{"compound": "α-cristobalite SiO2(101) with 2.4 OSiMe3 and 2.4 OH per nm²", "system": "etch step (*O)Si(CH3)3 + HF(g) + H2O(g) → *OH + H2O(g) + SiF(CH3)3(g) (HF breaking the last Si-O back bond, with H2O as the proton's relay), 1.63 nm² cell", "method": "HSE06-D3(BJ)//r²SCAN+rVV10", "remark": "not checked against measurements", "co-adsorption energy of both molecules before reaction (negative if bound) [eV]": -1.35, "overall reaction energy, separated reactants to separated products [eV]": -0.29, "energy of the adsorbed products relative to the separated reactants, before desorption [eV]": -1.22, "E_des of both gaseous products [eV]": 0.93}
{"compound": "Ge(100)-(2×1) with one SH and one H on each dimer, all SH on the same side of the dimer row", "system": "etch step (*Ge)2(*GeH)Ge(SH) + H2O(g) + H2O(g) → (*Ge)2Ge(OH)(SH) + *GeH2 + H2O(g) (H2O breaking the Ge-Ge dimer bond, with a second H2O as the proton's relay), site Ge coordinated initially by S (2.26 Å) plus Ge (2.45, 2.46, 2.50 Å), 1.28 nm² surface cell", "method": "rev-vdW-DF2//r²SCAN+rVV10", "remark": "not checked against measurements", "co-adsorption energy of both molecules before reaction (negative if bound) [eV]": -0.93, "overall reaction energy, separated reactants to separated products [eV]": 0.09, "energy of the adsorbed products relative to the separated reactants, before desorption [eV]": -0.25, "reaction energy of the product desorption step [eV]": 0.34}
{"compound": "a-Si3N4 (NH2 areal density = 4.3 nm⁻², NH areal density = 4.3 nm⁻²)", "system": "etch step (*N)2SiF2 + HF(g) + H2O(g) → (*N)SiF3 + *NH + H2O(g) (HF breaking the Si-N back bond, with H2O as the proton's relay; once the site has reacted with 1 HF), Si site with initial bond lengths Si-F 1.59, 1.60 Å and Si-N 1.71, 1.73 Å, breaking the 1.71 Å bond, 1.16 nm² cell", "method": "RPBE//r²SCAN+rVV10", "remark": "not checked against measurements; a proton is already shared or passed in the adsorbed state; one patch of a glass that a learned potential made; one site of one small amorphous model; the surface is metastable, as it has a lower form", "co-adsorption energy of the two reactant molecules (negative if bound) [eV]": -0.55}